crystal & symmetry & system & functional & remark & A$_{iso}$(⁶⁹Ga) [MHz] & Ga-69 dipolar hyperfine constant A$_{dip}$ (A∥ = A$_{iso}$ + 2A_dip) [MHz] \\
\hline
wurtzite gallium nitride & P6$_{3}$mc & pair made of Fe replacing Ga and Sc replacing Ga (Fe$_{\mathrm{Ga}}$–Sc$_{\mathrm{Ga}}$), charge 0, spin 5/2, about C1 symmetry, nucleus: Ga with 4 N at 1.93 to 1.96 Å, 3.21 Å from the atom with the most spin & PBEsol on HSE06 geometries & the isotropic part lacks core polarization & 10.8 & 1.35 \\
β-gallium oxide & C2/m & Sb replacing Ga (Sb$_{\mathrm{Ga}}$), charge +1, spin 1/2, on the Ga site with 6 O at a mean 2.00 Å, about Cs symmetry, nucleus: Ga with 4 O at 1.82 to 1.86 Å, 3.37 Å from the atom with the most spin, mean of 2 alike & r2SCAN on HSE06 geometries & this charge is never the stable one; the isotropic part lacks core polarization; in a test radical the isotropic part was over 25% off the all-electron value & 53.2 & 1.83 \\